DFT results

## AlSc₂N₃, (100) film, ≈11-Å-thick layer, film plane {211} in the underlying cubic frame, outermost Sc exchanged for Y
DFT (PBEsol) results
work function φ: 3.22 eV

## Mg2GaAl2 [P2/m], (100) surface, 13.0 Å film
DFT (PBEsol) results
work function φ: 3.73 eV

## LaPtGa2Al [Imm2], (100) surface, 17.0 Å film
rev-vdW-DF2 results
work function φ: 4.14 eV

## CoMn₃, (0001) film, ~8 Å thick
DFT (r2SCAN) results
work function φ: 5.06 eV

## AgZrHf [#107], (100) surface, 6.4-Å-thick slab
DFT-LDA results
work function φ: 3.77 eV

## CoRuZrHf [#216], (110) surface, 9.0-Å-thick slab
DFT-LDA results
work function φ: 3.94 eV

## Ni₃GeSi [#187], (112̄0) surface, 7.6-Å-thick slab
DFT (PBEsol) results
work function φ: 4.96 eV

## Au₃Zr [#59], (100) surface, 12.0-Å-thick slab
DFT (r2SCAN) results
work function φ: 4.63 eV

## HfPtGe [P-62m], (10-10) surface, 17.4 Å film
DFT (PBEsol) results
work function φ: 3.70 eV

## Bi2AsSe [R-3m], (10-10) surface, 10.6 Å film
DFT (PBEsol) results
work function φ: 4.20 eV

## CsFe2Se3 [Cmcm], (110) surface, 22.1 Å film
DFT (r2SCAN) results
remark: doubtful
work function φ: 3.67 eV

## CuRh₃Ti₂, (10-10) film, ≈7-Å-thick layer, film plane {211} in the underlying cubic frame, outermost Cu exchanged for Ag
hybrid DFT (HSE06) results
work function φ: 4.00 eV

## SnHgCa₂ [#225], (110) surface, 13.3-Å-thick slab
DFT (PBEsol) results
remark: doubtful
work function φ: 3.37 eV

## Ti2NbB4 [Immm], (010) surface, 8.1 Å film
DFT-LDA results
work function φ: 4.31 eV

## TiAuAl [P-6m2], (11-20) surface, 6.5 Å film
DFT (r2SCAN) results
work function φ: 4.54 eV

## Au₆Zr₂Sc [#12], (010) surface, 15.3-Å-thick slab
DFT (PBEsol) results
work function φ: 4.52 eV

## NiAgZn4 [C2/m], (100) surface, 12.9 Å film
DFT (PBEsol) results
work function φ: 3.84 eV

## SrAg3Ga [I4mm], (100) surface, 7.0 Å film
hybrid DFT (HSE06) results
work function φ: 3.66 eV

## YLa₂Mg [#119], (100) surface, 9.9-Å-thick slab
DFT (PBEsol) results
work function φ: 3.00 eV

## MoTa₂ [#12], (100) surface, 16.0-Å-thick slab
HSEsol results
work function φ: 3.96 eV

## AgAu₂SrGe, (010) film, film thickness ca. 9 Å, Miller indices {100} referred to the underlying tetragonal lattice
hybrid DFT (HSE06) results
work function φ: 3.56 eV

## Au5In2 [C2/c], (100) surface, 13.1 Å film
HISS results
work function φ: 4.56 eV

## Co₂Ti₂Y [#139], (100) surface, 12.3-Å-thick slab
hybrid DFT (HSE06) results
work function φ: 3.55 eV

## CaNi3Sb2 [C2/m], (100) surface, 7.1 Å film
DFT (r2SCAN) results
work function φ: 4.10 eV

## AlRu₃NbTi [#38], (010) surface, 8.6-Å-thick slab
DFT (r2SCAN) results
work function φ: 4.61 eV

## TaP [#109], (100) surface, 5.0-Å-thick slab
hybrid DFT (HSE06) results
work function φ: 4.79 eV

## Pd₄Pt₅Ru [#123], (110) surface, 3.9-Å-thick slab
HSE12s results
work function φ: 5.43 eV

## Ir5Co4 [I4/mmm], (100) surface, 7.8 Å film
r2SCAN+rVV10 results
remark: not the ground state
work function φ: 4.70 eV

## GaCoFeTi [#216], (110) surface, 8.1-Å-thick slab
DFT-LDA results
remark: doubtful
work function φ: 4.81 eV

## NiPtCoFe [#160], (112̄0) surface, 6.5-Å-thick slab
DFT (PBEsol) results
work function φ: 4.73 eV

## PtTa₂ [#139], (110) surface, 9.9-Å-thick slab
vdW-DF-C09 results
work function φ: 4.12 eV

## GaPdF₆ [#2], (010) surface, 3.7-Å-thick slab
DFT (PBEsol) results
work function φ: 9.30 eV